DFT results

orthorhombic Cu₃Sn (Pmmn, No. 59), (100) face, 6.5 Å film by DFT-PBE => work function 4.6 eV
ZrSi2 (Cmcm), (001) surface, 5.5 Å film by DFT-r2SCAN => work function 4.3 eV; vs experiment: ZrSi2 (Cmcm): work function 3.95 eV
BiCuSeO (P4/nmm), (100) surface, 9.7 Å film by TPSS (remark: doubtful) => work function 4.1 eV
hexagonal La₂Al₂I (P6₃/mmc, No. 194), (112̄0) face, 4.4 Å film by r2SCAN+SOC => work function 3.2 eV